Q: What does r2SCAN give for tetragonal GaSbO₄ (I4₁md, tetragonal)?
A: The quadrupole coupling size (Sb) is 88.3 MHz and the highest NQR line (Sb) is 24.1 MHz.

Task: estimate the r²SCAN+rVV10 result for triclinic C₉H₁₀AgClN₆O₄ (P-1, triclinic).
Answer: electron density of states mass 6.7 m_e, effective density of conduction states at 300 K 4.3e+20 per cm³, distance to the next conduction band 0.09 eV, hole density of states mass 17 m_e, effective density of valence states at 300 K 1.8e+21 per cm³ and distance to the next valence band 0.59 eV

Q: What does HSE06 give for cubic RhTlCs₂Br₆ (Fm-3m, cubic)?
A: The calculated least direct gap is 2.08 eV, the calculated band gap with spin-orbit coupling is 1.87 eV and the calculated least direct gap with spin-orbit coupling is 1.87 eV.

Q: What does r2SCAN give for monoclinic SnPd₂BaS₄ (C2, monoclinic)?
A: The formation energy is -0.91 eV/atom.

Q: What does r²SCAN+rVV10 give for monoclinic C₉H₁₀N₂ (P2₁, monoclinic)?
A: The electron density of states mass is 1.5 m_e, the effective density of conduction states at 300 K is 4.5e+19 per cm³, the distance to the next conduction band is 0.60 eV, the hole mass is 3.8 m_e, the hole density of states mass is 4.8 m_e and the effective density of valence states at 300 K is 2.7e+20 per cm³.

Q: What does r2SCAN give for Mn2Co2NiIrAl2 (P-4m2)?
A: The magnetic moment is 1.14 μB/atom.

Q: What does r2SCAN give for orthorhombic NpCrTl₂O₈ (Cmmm, orthorhombic)?
A: The electron effective mass is 25.00 m_e.

Task: estimate the HSE06 result for ilmenite-type VCuO₃ (R-3, rhombohedral).
Answer: calculated band gap 1.45 eV

Q: What does r2SCAN give for tetragonal InPdMg₆ (P4/mmm, tetragonal)?
A: The width of hyperbolic range is 0.00 eV and the mean interband ε2 from 800 to 2500 nm is 52.

Q: What does r²SCAN+rVV10 give for monoclinic Hf₂MgNa₂Te₆ (C2/m, monoclinic)?
A: The energy above hull is 18 meV/atom, the cohesive energy is 3.98 eV/atom, the density is 5.95 g/cm³ and the formation energy with spin-orbit coupling is -1.025 eV/atom.

Task: estimate the r2SCAN result for triclinic Ge₂As₂O₇ (P-1, triclinic).
Answer: electron effective mass 1.60 m_e

Q: What does r²SCAN+rVV10 give for trigonal Pt₃P₂S₈ (P-3m1, trigonal)?
A: The elastic constant (C11) is 26.8 GPa, the elastic constant (C12) is 10.5 GPa, the elastic constant (C13) is 12.8 GPa, the elastic constant (C33) is 39.0 GPa, the elastic constant (C44) is 12.3 GPa and the elastic constant (C14) is 2.4 GPa.

Q: What does r2SCAN give for La2RhAg (P21/m)?
A: The reflectance (450 nm) is 53 %, the reflectance (550 nm) is 52 %, the reflectance (633 nm) is 52 % and the reflectance (650 nm) is 51 %.

Task: estimate the r2SCAN result for rhombohedral RhPb₄Sb₃O₁₃ (R3m, rhombohedral).
Answer: hole mass (in the ab plane) 1.4 m_e and hole mass (along c) 7.5 m_e

Q: What does r²SCAN+U give for triclinic (VO)₃(AsO₄)₂·2H₂O (P-1, triclinic)?
A: The elastic constant (C11) is 112 GPa, the elastic constant (C12) is 34.4 GPa, the elastic constant (C13) is 48.2 GPa, the elastic constant (C22) is 168 GPa, the elastic constant (C23) is 48.9 GPa and the elastic constant (C33) is 209 GPa.

Task: estimate the r²SCAN+rVV10 result for rhombohedral MoTeSe (R3m, rhombohedral).
Answer: distance to the next valence band 1.24 eV